Simulation summary

Crystal	Symmetry	Case	Theory	Relative change in volume ΔV/V_0 [%]
Si7C4Ge3	R3m	at 1.5 GPa	rev-vdW-DF2	-2.073